Calculations on Hg9Cd [R32] with r2SCAN meta-GGA yield a net magnetic moment μ of 0.0 Bohr magnetons per atom.